Task: estimate the r2SCAN+rVV10 result for diamond(111), with one H on each top C atom, after replacing 18.3 H per nm² by F (0.88 nm² cell) (remark: from a provisional projection).
Answer: ICOHP(F-C), mean for added F bonded to 1 C -12.48 eV and mean BO(F–C) by ICOBI, added F bonded to 1 C 0.91